Simulation summary

According to r²SCAN, Sc3CrN in #221 (remark: not the ground state) has a c44 of 74.76 GPa, a largest atomic spin magnetic moment of 4.386 Bohr magnetons, a ν (Hill average) of 0.224, a polycrystalline longitudinal sound velocity of 7.225 km/s, a transverse wave speed cT in a polycrystalline solid of 4.311 km/s and a Debye temperature derived from elastic moduli of 543.9 K.
According to HSE12s, RuSn2 in #225 has a c44 of 30.18 GPa, a ν (Hill average) of 0.385, a polycrystalline longitudinal sound velocity of 4.327 km/s, a transverse wave speed cT in a polycrystalline solid of 1.868 km/s and a Debye temperature derived from elastic moduli of 228.9 K.
According to PET-MAD-S 1.6+D3(BJ) (machine-learned potential), Ca3SbBrCl2 in #123 has a c44 of 17.76 GPa, a ν (Hill average) of 0.214, a polycrystalline longitudinal sound velocity of 4.635 km/s, a transverse wave speed cT in a polycrystalline solid of 2.796 km/s and a Debye temperature derived from elastic moduli of 295.6 K.
At the MACE-MPA-0 (machine-learned potential) level, Mg3Hg3Se5Te in #156 (in the Cd3Hg3Se5Te lattice) shows a c44 of 12.91 GPa, a ν (Hill average) of 0.293, a polycrystalline longitudinal sound velocity of 3.143 km/s, a transverse wave speed cT in a polycrystalline solid of 1.701 km/s and a Debye temperature derived from elastic moduli of 178.6 K.
At the PET-OMat-S (machine-learned potential) level, Ta2TiSiC4 in #156 shows a c44 of 54.28 GPa, a ν (Hill average) of 0.342, a polycrystalline longitudinal sound velocity of 5.927 km/s, a transverse wave speed cT in a polycrystalline solid of 2.903 km/s and a Debye temperature derived from elastic moduli of 412.0 K.
At the optPBE-vdW level, ZrOsCoGa in #216 (in the ZrFeCoGa lattice) shows a c44 of 114.0 GPa, a largest atomic spin magnetic moment of 0.000 Bohr magnetons, a ν (Hill average) of 0.340, a polycrystalline longitudinal sound velocity of 5.797 km/s, a transverse wave speed cT in a polycrystalline solid of 2.855 km/s and a Debye temperature derived from elastic moduli of 397.4 K.
At the MACE-MPA-0 (machine-learned potential) level, In5AlP3Sb3 in P3m1 shows a c44 of 15.50 GPa, a ν (Hill average) of 0.336, an empirically predicted hardness HV of 2.840 GPa, a polycrystalline longitudinal sound velocity of 3.931 km/s, a transverse wave speed cT in a polycrystalline solid of 1.956 km/s and a Debye temperature derived from elastic moduli of 210.7 K.
According to GFN1-xTB (tight binding), Nb7Ru in #139 has a c44 of 48.59 GPa, a ν (Hill average) of 0.335, a polycrystalline longitudinal sound velocity of 4.533 km/s, a transverse wave speed cT in a polycrystalline solid of 2.260 km/s and a Debye temperature derived from elastic moduli of 287.6 K.
According to PET-MAD-S 1.6 (machine-learned potential), MgCd2ZnS4 in #111 has a c44 of 31.09 GPa, a ν (Hill average) of 0.352, a polycrystalline longitudinal sound velocity of 4.799 km/s, a transverse wave speed cT in a polycrystalline solid of 2.295 km/s and a Debye temperature derived from elastic moduli of 269.8 K.
At the r²SCAN level, NaCl-type YSe shows a c44 of 16.50 GPa, a ν (Hill average) of 0.318, a polycrystalline longitudinal sound velocity of 4.752 km/s, a transverse wave speed cT in a polycrystalline solid of 2.456 km/s and a Debye temperature derived from elastic moduli of 284.3 K.
At the HSE06 level, CsUF6 in #148 shows a c44 of 2.96 GPa, a largest atomic spin magnetic moment of 0.855 Bohr magnetons, a ν (Hill average) of 0.228, a polycrystalline longitudinal sound velocity of 1.725 km/s, a transverse wave speed cT in a polycrystalline solid of 1.024 km/s and a Debye temperature derived from elastic moduli of 121.8 K.
At the Stillinger-Weber (force field) level, Hg2Cd4S3Se3 in #156 shows a c44 of 27.40 GPa, a ν (Hill average) of 0.280, a polycrystalline longitudinal sound velocity of 3.988 km/s, a transverse wave speed cT in a polycrystalline solid of 2.206 km/s and a Debye temperature derived from elastic moduli of 246.0 K.
At the PBEsol level, RbSnBi in #186 shows a c44 of 12.84 GPa, a ν (Hill average) of 0.267, a polycrystalline longitudinal sound velocity of 2.527 km/s, a transverse wave speed cT in a polycrystalline solid of 1.424 km/s and a Debye temperature derived from elastic moduli of 138.1 K.
At the MACE-MPA-0 (machine-learned potential) level, ordered Sc0.8In0.2N in #87 shows a c44 of 151.9 GPa, a ν (Hill average) of 0.198, a polycrystalline longitudinal sound velocity of 8.448 km/s, a transverse wave speed cT in a polycrystalline solid of 5.184 km/s and a Debye temperature derived from elastic moduli of 750.4 K.
At the MACE-MPA-0 (machine-learned potential) level, Cr13CoIr2 in #123 shows a c44 of 115.9 GPa, a ν (Hill average) of 0.266, a polycrystalline longitudinal sound velocity of 5.649 km/s, a transverse wave speed cT in a polycrystalline solid of 3.190 km/s and a Debye temperature derived from elastic moduli of 459.9 K.
At the MACE-MPA-0 (machine-learned potential) level, ScAgS2 in P3m1 shows a c44 of 13.69 GPa, a ν (Hill average) of 0.361, a polycrystalline longitudinal sound velocity of 4.769 km/s, a transverse wave speed cT in a polycrystalline solid of 2.225 km/s and a Debye temperature derived from elastic moduli of 269.2 K.